DFT results

When InYN2 [R3m] is calculated with WC, the direction-averaged hole mass m_h (harmonic mean) is 1.587 m_e.

We ran PET-OMat-S (machine-learned potential) on BaSrMo2O6 [P4/mmm] (remark: without LO-TO splitting) and found that its ω_max(Γ) is 526 cm^-1.

We ran GGA-PBEsol on Ag3Al [Pmmn] and found that its mass per unit volume is 9.000 g/cm³, its average nearest-neighbour interatomic distance is 2.805 Å, its a is 4.592 Å, its unit-cell edge length b is 5.634 Å, its lattice parameter c is 5.000 Å and its average distance from the Ag site to its 12 nearest neighbors is 2.841 Å. Experimentally, Ag3Al (Mn type (cP20), P4332) has a density of 8.7 g/cm³.

We ran GGA-PBEsol on Hf3ZrC2N2 [Pm] and found that its distance from nitrogen to the closest atom in its first coordination shell is 2.268 Å and its maximum first-shell N–neighbour separation r_max is 2.312 Å.

We ran revPBE on MoFe2Al [Fm-3m] (remark: not the ground state) and found that its net spin moment is 0.21 μ_B/atom.

We ran PET-OMat-S (machine-learned potential) on Pt7Ag [Fm-3m] (remark: without LO-TO splitting) and found that its ω_max(Γ) is 205 cm^-1.

When AlNO4 [P21] is calculated with HSE06@PBE, the calculated bandgap energy is 7.62 eV.

When Cu2CdSnO4 [I4mm] (under 10 GPa pressure) is calculated with optB88-vdW, the calculated bandgap energy is 0.00 eV.

When Ge5CSi10 [P1] is calculated with PET-MAD-S 1.6 (machine-learned potential), the bulk modulus K is 90 GPa.

We ran GGA-PBE on HfZr2CN2 [C2] (uniaxially strained by +3.6% along [010]) and found that its maximum first-shell N–neighbour separation r_max is 2.403 Å and its mean transverse strain ε_trans is -0.790 %.

When InScO3 [P3m1] is calculated with GGA-PBE, the conduction-band effective mass is 0.29 m_e.

When Y3BiO4Se2 [Amm2] (-0.5% (010) biaxial strain) is calculated with GGA-PBEsol, the volume per atom is 17.2 Å³/atom.